{"compound": "famatinite-type Cu3SbSe4", "system": "sodium dopant on an antimony site, substitution level 1/4", "method": "HSE06 hybrid DFT", "remark": "doubtful: this method may have relaxed the cell to another structure than the given one", "density of states within about 0.4 eV of the Fermi energy [states/eV per atom]": 0.145}
{"compound": "V2W", "space_group": "Fd-3m", "system": "Fe substituting for W, 12.5% Fe", "method": "r2SCAN meta-GGA", "density of states within about 0.4 eV of the Fermi energy [states/eV per atom]": 0.607, "spin polarization ratio near the Fermi energy [%]": 20.74, "net spin magnetic moment per cell [Bohr magnetons]": 4.641, "maximum site-projected spin moment [Bohr magnetons]": 3.141}